Simulation summary

LDA (VWN) predicts that Nb$_{2}$Ta$_{2}$AsP$_{3}$ (Pmm2, #25) (remark: doubtful: the k-mesh, or the interpolation on it, may be too coarse) has an average DOS within approximately ±0.2 eV of the Fermi level of 0.125 states/eV per atom.
DFT (LDA) predicts that GaAu$_{2}$BSi$_{2}$ (P$\bar{6}$m2, #187) (fixed Cu$_{2}$GaBSi$_{2}$ cell) has an average DOS within approximately ±0.2 eV of the Fermi level of 0.252 states/eV per atom.
DFT (PBE) predicts that MoCrN$_{2}$ (P3m1, #156) (remark: doubtful) has an average DOS within approximately ±0.2 eV of the Fermi level of 0.577 states/eV per atom.
DFT (r2SCAN) gives CrB-type CaSi (ε_[010] = -2%, uniaxial) an average DOS within approximately ±0.2 eV of the Fermi level of 0.354 states/eV per atom and an average electron speed at the Fermi level of 3.836 10⁵ m/s.
DFT (PBEsol) predicts that SnSeTe (P6$_{3}$mc, #186) has an average DOS within approximately ±0.2 eV of the Fermi level of 0.590 states/eV per atom.
DFT (LDA) predicts that ε-TaN (P$\bar{6}$2m, #189) (biaxial ε$_{∥}$ = -3%, (0001) plane) has an average DOS within approximately ±0.2 eV of the Fermi level of 0.090 states/eV per atom, a strain-induced change in total energy of 46.86 meV atom⁻¹ and an average in-plane stress (tensile positive) of -23.47 GPa.
DFT (LDA) predicts that GaMnCu$_{2}$Se$_{4}$ (I$\bar{4}$, #82) (ε_[001] = +1%, uniaxial) has an average DOS within approximately ±0.2 eV of the Fermi level of 0.309 states/eV per atom, a spin polarization ratio near the Fermi energy of 99.88 % and a largest local spin magnetic moment μ$_{spin}$ of 4.212 Bohr magnetons.
vdW-DF gives Cr$_{2}$ZrHf$_{2}$N$_{5}$ (I4/mmm, #139) an average DOS within approximately ±0.2 eV of the Fermi level of 0.353 states/eV per atom, a spin polarization ratio near the Fermi energy of 19.29 % and a largest local spin magnetic moment μ$_{spin}$ of 2.747 Bohr magnetons.
SCAN predicts that Si2GeSn (Pmma) (+0.8% uniaxial strain along [100]) has an average DOS within approximately ±0.2 eV of the Fermi level of 0.085 states/eV per atom.
r2SCAN+D4 predicts that As$_{2}$P$_{5}$I$_{3}$ (Cm, #8) (remark: doubtful) has an average DOS within approximately ±0.2 eV of the Fermi level of 0.260 states/eV per atom.
DFT (LDA) predicts that WNbSSe$_{3}$ (P3m1, #156) (biaxial ε$_{∥}$ = +1%, (0001) plane) has an average DOS within approximately ±0.2 eV of the Fermi level of 0.463 states/eV per atom.
DFT (r2SCAN) gives WO (Pm-3m) an average DOS within approximately ±0.2 eV of the Fermi level of 0.782 states/eV per atom, an isotropic shear modulus μ (Hill approximation) of 118.9 GPa, a Young's modulus E in the Hill approximation of 317.9 GPa, an elastic modulus C$_{11}$ of 579.2 GPa, an elastic modulus C$_{12}$ of 198.7 GPa and an elastic modulus C$_{44}$ of 85.94 GPa.